First-principles data

| Formula | Space group | System | Theory | Result |
|---|---|---|---|---|
| CCrMo | P3m1, #156 | - | r2SCAN meta-GGA | density of states within about 0.2 eV of the Fermi level 0.659 states/eV per atom |
| C₅MoSi₃W | R3m, #160 | -4.5% (0001) biaxial strain | DFT (PBEsol) | density of states within about 0.2 eV of the Fermi level 0.438 states/eV per atom; energy relative to the unstrained cell 76.87 meV/atom; mean in-plane stress, positive in tension -25.18 GPa |
| zirconium nitride (Zr₂N) | I4₁/amd, #141 | - | DFT (PBEsol) | density of states within about 0.2 eV of the Fermi level 0.408 states/eV per atom |
| nickel carbide | P6₃22, #182 | - | OFR2 | density of states within about 0.2 eV of the Fermi level 0.648 states/eV per atom |
| Ti-Ru-Rh-Tl compound TiRuRhTl | F4̄3m, #216 | - | HSE06 hybrid DFT | density of states within about 0.2 eV of the Fermi level 0.084 states/eV per atom |
| PdPt2Si4 | R-3m | - | DFT (PBEsol) | density of states within about 0.2 eV of the Fermi level 0.333 states/eV per atom |
| gold gallium phosphide (Au₅GaP) | P4/mmm, #123 | - | AM05 | density of states within about 0.2 eV of the Fermi level 0.324 states/eV per atom |
| V-Au compound VAu | P4/mmm, #123 | - | DFT-LDA | density of states within about 0.2 eV of the Fermi level 1.323 states/eV per atom; mean Fermi velocity 3.344 10⁵ m/s |
| zirconium carbide (Zr₃C₄) | Immm, #71 | - | DFT (PBEsol) | density of states within about 0.2 eV of the Fermi level 0.382 states/eV per atom |
| tantalum nickel boride (TaNiB) | Cmcm, #63 | P = 2 GPa | HSE06 hybrid DFT | density of states within about 0.2 eV of the Fermi level 0.234 states/eV per atom |
| Nb-W-Ga compound Nb₃W₃Ga₂ | R32, #155 | +1.5% (112̄0) biaxial strain | rSCAN | density of states within about 0.2 eV of the Fermi level 0.968 states/eV per atom |
| C₃Hf₃NV | Cm, #8 | with the lattice vectors of Ti₃VC₃N | HSE06 hybrid DFT | density of states within about 0.2 eV of the Fermi level 0.144 states/eV per atom |
| Sc5IrIn4 | P4/mmm | +0.5% biaxial strain in the (001) plane | SCAN+rVV10 | density of states within about 0.2 eV of the Fermi level 0.739 states/eV per atom |
| Mn-Cu-Zn compound Mn₃Cu₂Zn₃ | Immm, #71 | - | r2SCAN meta-GGA | density of states within about 0.2 eV of the Fermi level 0.427 states/eV per atom; spin polarisation near the Fermi level -40.87 %; largest spin moment on one atom 3.835 μB |
| manganese aluminum silicide (Mn₂Al₂Si) | P3̄m1, #164 | - | mBEEF | density of states within about 0.2 eV of the Fermi level 0.537 states/eV per atom; spin polarisation near the Fermi level -46.21 %; largest spin moment on one atom 2.479 μB |
| bcc silver | - | - | DFT-LDA | density of states within about 0.2 eV of the Fermi level 0.269 states/eV per atom; mean Fermi velocity 14.12 10⁵ m/s |